DFT results

When ordered Sc$_{0.6}$Al$_{0.4}$N in Immm, orthorhombic is calculated with PBE, the m$_{h}$* (harmonic average over directions) is 0.420 m₀.

When Zn6GaAl3O12 in Cm (-1% biaxial strain in the (001) plane) is calculated with PBEsol, the m$_{h}$* (harmonic average over directions) is 1.216 m₀, the energy difference ΔE with respect to the unstrained lattice is 1.704 meV per atom and the average in-plane normal stress (+ tensile, − compressive) is -2.242 GPa.

When thenardite-type silver sulfate (-3% biaxial strain in the (100) plane, other dimensions held) is calculated with PBEsol, the m$_{h}$* (harmonic average over directions) is 1.117 m₀, the energy difference ΔE with respect to the unstrained lattice is 16.46 meV per atom and the average in-plane normal stress (+ tensile, − compressive) is -6.570 GPa.

We ran MS2 on ZrGeO4 in Pmn21 and found that its m$_{h}$* (harmonic average over directions) is 1.794 m₀.

We ran PBEsol on rhombohedral barium titanate (+1% biaxial strain in the (0001) plane) and found that its m$_{h}$* (harmonic average over directions) is 1.336 m₀, its energy difference ΔE with respect to the unstrained lattice is 2.422 meV per atom and its average in-plane normal stress (+ tensile, − compressive) is 3.129 GPa.

We ran r²SCAN+rVV10 on c-zirconia and found that its m$_{h}$* (harmonic average over directions) is 0.699 m₀.

When K$_{2}$TaVO$_{6}$ in Fm-3m, cubic is calculated with r2SCAN (remark: doubtful), the m$_{h}$* (harmonic average over directions) is 1.436 m₀.

When Cd$_{5}$ZnSe$_{6}$ in R3, rhombohedral is calculated with PBE, the m$_{h}$* (harmonic average over directions) is 0.185 m₀.

We ran PBE on Li2ZnSnSe4 in I-4 (-1% biaxial strain in the (001) plane) and found that its m$_{h}$* (harmonic average over directions) is 0.431 m₀, its energy difference ΔE with respect to the unstrained lattice is 0.617 meV per atom and its average in-plane normal stress (+ tensile, − compressive) is -0.353 GPa.

We ran revPBE on In2Ga4P5As in Cm (-3.6% uniaxial strain along [100], other dimensions held) and found that its m$_{h}$* (harmonic average over directions) is 0.253 m₀.

When BaSnZr$_{2}$O$_{6}$ in Pmm2, orthorhombic (-3.6% biaxial strain in the (010) plane, other dimensions held) is calculated with r2SCAN (remark: doubtful), the m$_{h}$* (harmonic average over directions) is 1.496 m₀.

When beta-tin nitride is calculated with r²SCAN+rVV10 (remark: doubtful), the m$_{h}$* (harmonic average over directions) is 2.322 m₀.

When SrSnS$_{3}$ in R3m, rhombohedral is calculated with LDA, the m$_{h}$* (harmonic average over directions) is 1.189 m₀.

We ran PBE on ordered Ba$_{0.5}$Sr$_{0.5}$Zr$_{0.5}$Ti$_{0.5}$O$_{3}$ in Pmm2, orthorhombic (remark: doubtful) and found that its m$_{h}$* (harmonic average over directions) is 1.313 m₀.

We ran r²SCAN+D3(BJ) on In$_{6}$P$_{5}$As in C222, orthorhombic (+2.4% biaxial strain in the (001) plane) and found that its m$_{h}$* (harmonic average over directions) is 0.115 m₀.

We ran PBEsol on ordered Hf$_{0.2}$Zr$_{0.8}$O$_{2}$ in R-3m, rhombohedral (at 15 GPa) and found that its m$_{h}$* (harmonic average over directions) is 0.704 m₀.